Calculated properties

| formula | system | theory | remark | result |
|---|---|---|---|---|
| aqueous complexation reaction [Pt(C3H4N2)(H2O)3]2+ + C3H4N2 = [Pt(C3H4N2)2(H2O)2]2+ + H2O | ligand, in any protonation state: imidazole | ωB97M-V/C-PCM//B3LYP-D4 with no outer waters | the same calculation in ωB97M-V/SMD missed its lab check | log10 of the complex formation constant at 25 °C 17.9 |
| aqueous equilibrium [Hg(C2O4)(H2O)3] + C2O4²⁻ ⇌ [Hg(C2O4)2(H2O)3]²⁻ | ligand, in any protonation state: oxalate | ωB97M-V/SMD//B3LYP-D4 with 12 explicit outer waters | this method missed its lab check; the method's mean absolute error on like measurements is 2.5 log units | log10 of the complex formation constant at 25 °C 2.4; standard free energy of reaction (ΔG°_r, 25 °C) -13.6 kJ mol⁻¹ |
| aqueous equilibrium [Y(C3H2O4)(H2O)5]⁺ + C3H2O4²⁻ ⇌ [Y(C3H2O4)2(H2O)5]⁻ | ligand, in any protonation state: malonate | r2SCAN-D4/SMD//B3LYP-D4 with no outer waters | the same calculation in ωB97M-V/SMD missed its lab check; the method's mean absolute error on like measurements is 10.1 log units | log10 of the complex formation constant at 25 °C 10.7 |
| aqueous equilibrium [Ce(H2O)8]³⁺ + C8H4O4²⁻ ⇌ [Ce(C8H4O4)(H2O)8]⁺ | ligand, in any protonation state: phthalate | ωB97M-V/SMD//B3LYP-D4 with no outer waters | this method missed its lab check; the method's mean absolute error on like measurements is 9.3 log units | log10 of the complex formation constant at 25 °C 12.2; standard free energy of reaction (ΔG°_r, 25 °C) -69.5 kJ mol⁻¹ |
| reaction [Ni(H2PO4)2(H2O)4] + H2PO4⁻ ⇌ [Ni(H2PO4)3(H2O)3]⁻ + H2O in aqueous solution | ligand, in any protonation state: phosphate | r2SCAN-D4/SMD//B3LYP-D4 with 12 explicit outer waters | the same calculation in ωB97M-V/SMD missed its lab check; the method's mean absolute error on like measurements is 2.9 log units | log10 of the complex formation constant at 25 °C 1.2 |
| aqueous complexation of [Cr(C2O4)(H2O)4]⁺ by C2O4²⁻ yielding [Cr(C2O4)2(H2O)2]⁻ + 2 H2O | ligand, in any protonation state: oxalate | ωB97M-V/SMD//B3LYP-D4 with no outer waters | this method missed its lab check; the method's mean absolute error on like measurements is 9.3 log units; a structure keeps a stray imaginary mode | log10 of the complex formation constant at 25 °C 20.6; standard free energy of reaction (ΔG°_r, 25 °C) -117.4 kJ mol⁻¹ |
| aqueous complexation of [Ce(C3H2O4)(H2O)8]⁺ by C3H2O4²⁻ yielding [Ce(C3H2O4)2(H2O)4]⁻ + 4 H2O | ligand, in any protonation state: malonate | LC-ωPBE-D3(BJ)/SMD//B3LYP-D4 with no outer waters | the same calculation in ωB97M-V/SMD missed its lab check; the method's mean absolute error on like measurements is 10.4 log units | log10 of the complex formation constant at 25 °C 14.0 |
| aqueous-phase ligand substitution [Ce(C5H7O2)(H2O)6]²⁺ + C5H7O2⁻ → [Ce(C5H7O2)2(H2O)4]⁺ + 2 H2O | ligand, in any protonation state: acetylacetonate | PBE0-D3(BJ)/SMD//B3LYP-D4 with 12 explicit outer waters | the same calculation in ωB97M-V/SMD missed its lab check; the method's mean absolute error on like measurements is 3.3 log units | log10 of the complex formation constant at 25 °C 9.7 |
| substitution of H2PO4⁻ for H2O in aqueous [Ce(H2PO4)(H2O)8]³⁺ to form [Ce(H2PO4)2(H2O)7]²⁺ | ligand, in any protonation state: phosphate | PBE0-D3(BJ)/SMD//B3LYP-D4 with 12 explicit outer waters | the same calculation in ωB97M-V/SMD missed its lab check; the method's mean absolute error on like measurements is 3.3 log units | log10 of the complex formation constant at 25 °C 7.6 |
| the aqueous equilibrium [V(H2O)6]³⁺ + NH2OH ⇌ [V(NH2OH)(H2O)5]³⁺ + H2O | ligand, in any protonation state: hydroxylamine | ωB97M-V/SMD//B3LYP-D4 with no outer waters | this method missed its lab check; the method's mean absolute error on like measurements is 9.3 log units | log10 of the complex formation constant at 25 °C 8.0; standard free energy of reaction (ΔG°_r, 25 °C) -45.8 kJ mol⁻¹ |
| the aqueous equilibrium [Mn(C2H7NO)(H2O)4]²⁺ + C2H7NO ⇌ [Mn(C2H7NO)2(H2O)2]²⁺ + 2 H2O | ligand, in any protonation state: ethanolamine | r2SCAN-D4/SMD//B3LYP-D4 with no outer waters | the same calculation in ωB97M-V/SMD missed its lab check; the method's mean absolute error on like measurements is 10.1 log units | log10 of the complex formation constant at 25 °C 3.9 |
| aqueous-phase ligand exchange [Pb(C3H2O4)(H2O)3] + C3H2O4²⁻ → [Pb(C3H2O4)2(H2O)]²⁻ + 2 H2O | ligand, in any protonation state: malonate | r2SCAN-D4/SMD//B3LYP-D4 with no outer waters | the same calculation in ωB97M-V/SMD missed its lab check; the method's mean absolute error on like measurements is 10.1 log units | log10 of the complex formation constant at 25 °C 7.7 |
| aqueous-phase ligand exchange [Pb(C2O4)(H2O)2] + C2O4²⁻ → [Pb(C2O4)2]²⁻ + 2 H2O | ligand, in any protonation state: oxalate | ωB97M-V/SMD//B3LYP-D4 with no outer waters | this method missed its lab check; the method's mean absolute error on like measurements is 9.3 log units | log10 of the complex formation constant at 25 °C 8.4; standard free energy of reaction (ΔG°_r, 25 °C) -48.2 kJ mol⁻¹ |
| binding of SO4²⁻ to [Au(HSO4)(OH)(H2O)2]⁺ in water to give [Au(SO4)2(H2O)2]⁻ and H2O | ligand, in any protonation state: sulfate | DLPNO-CCSD(T)/CBS//B3LYP-D4 plus ωB97M-V/SMD solvation with no outer waters | the same calculation in ωB97M-V/SMD missed its lab check; the method's mean absolute error on like measurements is 9.5 log units | log10 of the complex formation constant at 25 °C 19.4 |
| the aqueous equilibrium [Sn(C2H4NO2)(H2O)2]⁺ + C2H4NO2⁻ ⇌ [Sn(C2H4NO2)2] + 2 H2O | ligand, in any protonation state: glycinate | r2SCAN-D4/SMD//B3LYP-D4 with 12 explicit outer waters | the same calculation in ωB97M-V/SMD missed its lab check; the method's mean absolute error on like measurements is 2.9 log units | log10 of the complex formation constant at 25 °C 3.8 |
| aqueous equilibrium [Ce(H2O)9]⁴⁺ + C6H5O7³⁻ ⇌ [Ce(C6H5O7)(H2O)5]⁺ + 4 H2O | ligand, in any protonation state: citrate | PBE0-D3(BJ)/SMD//B3LYP-D4 with no outer waters | the same calculation in ωB97M-V/SMD missed its lab check; the method's mean absolute error on like measurements is 10.0 log units | log10 of the complex formation constant at 25 °C 46.7 |
| the aqueous equilibrium [Ir(H2O)6]³⁺ + C3H4N2 ⇌ [Ir(C3H4N2)(H2O)5]³⁺ + H2O | ligand, in any protonation state: imidazole | ωB97M-V/SMD//B3LYP-D4 with 12 explicit outer waters | this method missed its lab check; the method's mean absolute error on like measurements is 2.5 log units; a structure keeps a stray imaginary mode | log10 of the complex formation constant at 25 °C 12.1; standard free energy of reaction (ΔG°_r, 25 °C) -69.0 kJ mol⁻¹ |
| the aqueous equilibrium [Ir(H2O)6]³⁺ + C5H7O2⁻ ⇌ [Ir(C5H7O2)(H2O)4]²⁺ + 2 H2O | ligand, in any protonation state: acetylacetonate | ωB97M-V/SMD//B3LYP-D4 with 12 explicit outer waters | this method missed its lab check; the method's mean absolute error on like measurements is 2.5 log units | log10 of the complex formation constant at 25 °C 14.5; standard free energy of reaction (ΔG°_r, 25 °C) -83.0 kJ mol⁻¹ |
| aqueous-phase ligand exchange [Co(C2H3O2)(H2O)5]²⁺ + C2H3O2⁻ → [Co(C2H3O2)2(H2O)4]⁺ + H2O | ligand, in any protonation state: acetate | ωB97M-V/SMD//B3LYP-D4 with 12 explicit outer waters plus a DLPNO-CCSD(T) correction found without them | the same calculation in ωB97M-V/SMD missed its lab check; the method's mean absolute error on like measurements is 2.3 log units | log10 of the complex formation constant at 25 °C 4.2 |
| the aqueous equilibrium [In(C3H4N2)2(H2O)4]³⁺ + C3H4N2 ⇌ [In(C3H4N2)3(H2O)3]³⁺ + H2O | ligand, in any protonation state: imidazole | LC-ωPBE-D3(BJ)/SMD//B3LYP-D4 with no outer waters | the same calculation in ωB97M-V/SMD missed its lab check; the method's mean absolute error on like measurements is 10.4 log units | log10 of the complex formation constant at 25 °C 6.6 |
| reaction [Rh(H2O)6]³⁺ + C2O4²⁻ ⇌ [Rh(C2O4)(H2O)4]⁺ + 2 H2O in aqueous solution | ligand, in any protonation state: oxalate | PBE0-D3(BJ)/SMD//B3LYP-D4 with 12 explicit outer waters | the same calculation in ωB97M-V/SMD missed its lab check; the method's mean absolute error on like measurements is 3.3 log units | log10 of the complex formation constant at 25 °C 15.5 |
| aqueous-phase ligand substitution [Hg(H2O)6]²⁺ + C5H7O2⁻ → [Hg(C5H7O2)(H2O)3]⁺ + 3 H2O | ligand, in any protonation state: acetylacetonate | PBE0-D3(BJ)/SMD//B3LYP-D4 with no outer waters | the same calculation in ωB97M-V/SMD missed its lab check; the method's mean absolute error on like measurements is 10.0 log units | log10 of the complex formation constant at 25 °C 22.3 |
| the aqueous equilibrium [Co(H2O)6]³⁺ + C3H3N2⁻ ⇌ [Co(C3H4N2)(OH)(H2O)4]²⁺ + H2O | ligand, in any protonation state: imidazole | DLPNO-CCSD(T)/CBS//B3LYP-D4 plus ωB97M-V/SMD solvation with no outer waters | the same calculation in ωB97M-V/SMD missed its lab check; the method's mean absolute error on like measurements is 9.5 log units | log10 of the complex formation constant at 25 °C 35.6 |
| substitution of CH2N5⁻ for H2O in aqueous [Ir(H2O)6]³⁺ to form [Ir(CH3N5)(OH)(H2O)4]²⁺ | ligand, in any protonation state: 5-aminotetrazolate | r2SCAN-D4/SMD//B3LYP-D4 with 12 explicit outer waters | the same calculation in ωB97M-V/SMD missed its lab check; the method's mean absolute error on like measurements is 2.9 log units; a structure keeps a stray imaginary mode | log10 of the complex formation constant at 25 °C 12.2 |